According to r2SCAN, a Si dangling bond (backed by three Si, a centre of the Pb family) near the interface of SiO2 on (110)-oriented Si (0.8 Å into the Si from interface 2, total charge 0, reaction: Si• + H2 → Si-H + H) (remark: one path at one site in one model; the same calculation in HSE06 missed its lab check) has a reaction energy from separated reactants to separated products of 1.34 eV.